{"formula": "SiBI7", "sg": "No. 146", "case": "(10-11) facet", "xc": "r²SCAN", "specific surface energy [J m⁻²]": 0.03}
{"formula": "Tl4Sb4TeS7", "sg": "No. 1", "case": "(01-1) facet", "xc": "r2SCAN+rVV10", "specific surface energy [J m⁻²]": 0.23}
{"formula": "InBiO3", "sg": "No. 2", "case": "(010) facet", "xc": "r²SCAN", "specific surface energy [J m⁻²]": 0.54}
{"formula": "LiH", "sg": "No. 216", "case": "(331) facet", "xc": "r2SCAN+rVV10", "remark": "may be polar", "specific surface energy [J m⁻²]": 0.82}
{"formula": "cotunnite-type ZrO2", "case": "(001) facet", "xc": "r²SCAN", "specific surface energy [J m⁻²]": 1.16, "measured": "ZrO2 (amorphous): mean surface energy 0.5 J/m² (surface in air, drop solution calorimetry)"}
{"formula": "BaK7Cs3Sb4", "sg": "No. 160", "case": "(02-21) facet", "xc": "r²SCAN", "specific surface energy [J m⁻²]": 0.25}
{"formula": "Mg2CrO4", "sg": "Fd-3m", "case": "(100) surface", "xc": "r²SCAN", "remark": "may be polar", "specific surface energy [J m⁻²]": 1.89}
{"formula": "Nb13B2N5", "sg": "No. 143", "case": "(01-11) facet", "xc": "r²SCAN", "specific surface energy [J m⁻²]": 2.81}
{"formula": "NiCoMg", "sg": "No. 74", "case": "(100) facet", "xc": "r²SCAN", "specific surface energy [J m⁻²]": 1.97}
{"formula": "Na3SiB3O8", "sg": "No. 81", "case": "(100) facet", "xc": "r²SCAN", "remark": "perhaps lowered by a distortion", "specific surface energy [J m⁻²]": 0.93}
{"formula": "Co3Cu3Se8", "sg": "No. 166", "case": "(01-15) facet, nonmagnetic calculation", "xc": "r²SCAN", "specific surface energy [J m⁻²]": 0.60}
{"formula": "SrGe2", "sg": "No. 164", "case": "(11-22) facet", "xc": "r²SCAN", "specific surface energy [J m⁻²]": 0.62}
{"formula": "MgZn3O4", "sg": "Cm", "case": "(31-3) surface", "xc": "r²SCAN", "specific surface energy [J m⁻²]": 1.26}
{"formula": "Ga2O3", "sg": "Cc", "case": "(110) surface", "xc": "r²SCAN", "remark": "may be polar", "specific surface energy [J m⁻²]": 1.03}
{"formula": "Ti3ScCu3O9", "sg": "No. 143", "case": "(01-11) facet", "xc": "r²SCAN", "specific surface energy [J m⁻²]": 0.98}
{"formula": "PtPbSe", "sg": "No. 198", "case": "(210) facet", "xc": "r²SCAN", "specific surface energy [J m⁻²]": 0.62}
{"formula": "ZrMgYN3", "sg": "No. 12", "case": "(10-1) facet", "xc": "r²SCAN", "specific surface energy [J m⁻²]": 1.17}
{"formula": "Fr3RbPt2BiSb3", "sg": "Pm", "case": "(20-1) surface", "xc": "r2SCAN+rVV10", "remark": "may be polar", "specific surface energy [J m⁻²]": 0.33}
{"formula": "PrB2O4Cl", "sg": "No. 4", "case": "(021) facet", "xc": "r2SCAN+rVV10", "specific surface energy [J m⁻²]": 1.11}
{"formula": "Co2ZnSi", "sg": "P-6m2", "case": "(10-11) surface", "xc": "r²SCAN", "specific surface energy [J m⁻²]": 1.76}
{"formula": "ZnPt2Sc", "sg": "No. 225", "case": "(110) facet", "xc": "r²SCAN", "specific surface energy [J m⁻²]": 1.29}
{"formula": "AgInS2", "sg": "Pnma", "case": "(100) surface", "xc": "r²SCAN", "specific surface energy [J m⁻²]": 0.26}
{"formula": "GaMn2Na2Te5", "sg": "No. 5", "case": "(10-1) facet", "xc": "r²SCAN", "specific surface energy [J m⁻²]": 0.27}
{"formula": "NaBiTc2O6", "sg": "Pmn21", "case": "(120) surface", "xc": "r2SCAN+rVV10", "specific surface energy [J m⁻²]": 1.50}